{"formula": "ScZrTe", "sg": "P4/nmm", "case": "(100) surface, 12.2 Å film", "xc": "vdW-DF", "remark": "doubtful: it includes the strain energy of another functional's geometry", "surface energy [J/m2]": 0.96}
{"formula": "Au3Ag3Al2", "sg": "P-62m", "case": "Hg substituting for Au, 1 in 9", "xc": "HSE06", "density of states within about 0.4 eV of the Fermi level [states/eV per atom]": 0.194}
{"formula": "Na₂TaVSe₄ (112̄0)", "sg": "P6̄m2", "case": "8.6 Å thick film", "xc": "r²SCAN", "mean distance to the nearest neighbour [Å]": 2.595, "distance between the film's outermost nuclei [Å]": 7.865, "shortest distance between two atoms [Å]": 2.410}
{"formula": "Ta₉VGe₆", "sg": "Amm2", "case": "neutral tantalum-on-germanium antisite (Ta_Ge) (site 1 of 4), 32-atom supercell", "xc": "GGA-PBEsol", "density of states within about 0.4 eV of the Fermi level [states/eV per atom]": 0.634}
{"formula": "stannite Cu2ZnSiTe4", "sg": "I-42m", "case": "Ti substituting for Zn, 1 in 5", "xc": "r²SCAN", "substitution energy [eV]": 0.17}
{"formula": "NbMo₅", "sg": "C2/m", "case": "neutral molybdenum monovacancy (V_Mo) (site 3 of 3), 36-atom supercell", "xc": "GGA-PBEsol", "density of states within about 0.4 eV of the Fermi level [states/eV per atom]": 0.676}
{"formula": "Sc₄Au₃In (112̄0)", "sg": "R3̄m", "case": "4.8 Å thick film", "xc": "GGA-PBEsol", "work function [eV]": 3.86}
{"formula": "Ti₄Mo₃", "sg": "C2/m", "xc": "GGA-PBEsol", "volume [Å³/atom]": 15.6}
{"formula": "MgCd3TeSe3", "sg": "R3m", "xc": "GGA-PBEsol", "bulk modulus [GPa]": 47}
{"formula": "rutile SnO2", "sg": "P42/mnm", "xc": "HSE06", "calculated widest gap near the Fermi level [eV]": 2.793, "calculated gap between filled and empty levels [eV]": 2.793, "measured": "band gap = 3.54 eV (tetragonal, 300 K)"}
{"formula": "IrSn₄", "sg": "P4/nbm", "xc": "PET-OMAD-S (machine-learned potential)", "remark": "without LO-TO splitting", "top optical phonon [cm-1]": 158}
{"formula": "In₃AlAs₃Sb", "sg": "Pmm2", "case": "neutral aluminum-on-antimony antisite (Al_Sb), 32-atom supercell", "xc": "BEEF-vdW", "remark": "doubtful: the moment doesn't fit the electron count, so bands are partly filled on this k-mesh", "net spin moment of the cell [μB]": 0.912, "largest spin moment on one atom [μB]": 0.067}
{"formula": "MgNi₆As₃P", "sg": "P6̄m2", "xc": "LDA", "density of states within about 0.4 eV of the Fermi level [states/eV per atom]": 0.579}
{"formula": "BaYCuTe₃", "sg": "Cmcm", "case": "bromine substituting for tellurium (Br_Te) (6-fold site), substituted fraction x = 1/18", "xc": "PET-OMAD-S+D3(BJ) (machine-learned potential)", "substitution energy [eV]": -0.67}
{"formula": "Cu₂HfS₂Se (001)", "sg": "C2/m", "case": "13.3 Å thick film", "xc": "HSE06", "mean distance to the nearest neighbour [Å]": 2.349, "distance between the film's outermost nuclei [Å]": 12.25, "shortest distance between two atoms [Å]": 2.281}
{"formula": "BaLaCuS₃ (010)", "sg": "P2₁/m", "case": "4.1 Å thick film", "xc": "BEEF-vdW", "remark": "doubtful: it includes the strain energy of another functional's geometry", "surface energy [J/m2]": 0.59}
{"formula": "Nb₂MnSi₂ (100)", "sg": "P4/mbm", "case": "12.6 Å thick film", "xc": "HSE06", "remark": "not the ground state", "calculated band gap [eV]": 0.00}
{"formula": "Nb6CuAs2", "sg": "P-62m", "xc": "AM05", "density of states within about 0.4 eV of the Fermi level [states/eV per atom]": 0.806}
{"formula": "Al₃Ga₃N₂P₃As", "sg": "Cm", "xc": "r²SCAN", "hole mass (harmonic mean over directions) [m_e]": 0.314, "energy of mixing from Ga6N2P3As and Al6N2P3As in the Cm structure [meV/atom]": 8.710}
{"formula": "Mg₈Si₃GeO₁₆", "sg": "Pm", "xc": "r²SCAN", "density [g/cm³]": 3.458, "mean distance to the nearest neighbour [Å]": 1.775, "lattice constant a [Å]": 4.788, "lattice constant b [Å]": 5.974, "lattice constant c [Å]": 10.19, "β of the conventional cell [°]": 90.05}
{"formula": "PtAgCuAl₃", "sg": "Pmm2", "case": "neutral aluminum monovacancy (V_Al) (site 1 of 3), 24-atom simulation cell, with respect to the elemental phases", "xc": "AM05", "remark": "doubtful: it includes the strain energy of another functional's geometry", "defect formation energy [eV]": 2.59}
{"formula": "CaY₂Cu₂Al₇", "sg": "C2/m", "case": "neutral carbon in an interstitial position (Cᵢ), 36-atom simulation cell, with respect to the elemental phases", "xc": "r²SCAN", "defect formation energy [eV]": 1.53}
{"formula": "BaGaSnH", "sg": "P3m1", "case": "Sb substituting for Sn, 1 in 9", "xc": "r²SCAN", "lattice constant a [Å]": 4.587, "lattice constant c [Å]": 5.338, "mean distance from the doped site to its 3 nearest neighbours [Å]": 2.778, "change in volume per atom [%]": 0.310}
{"formula": "Ti4Nb4Si5Ge3", "sg": "Pm", "case": "neutral Nb vacancy (next to 2 Ge, 2 Nb, 6 Si and 2 Ti), 32-atom cell, from the pure elements", "xc": "PET-OMat-S (machine-learned potential)", "defect formation energy [eV]": 1.72}